{"formula": "4H-SiC", "case": "complex of a C vacancy and a Sc-on-Si substitution (V_{C}–Sc_{Si}), 4H polytype, charge -2, spin 1/2, on the hexagonal site of C and the quasi-cubic site of Si, about Cs symmetry, nucleus: Si with 4 C at 1.87 to 1.89 Å, 5.83 Å from the atom with the most spin, mean of 2 alike", "xc": "r2SCAN on HSE06 geometries", "remark": "rough, as it's sensitive to the k-mesh; the isotropic part lacks core polarization", "²⁹Si isotropic hyperfine coupling constant [MHz]": -9.96, "b(²⁹Si) (A∥ = a + 2b) [MHz]": -0.33}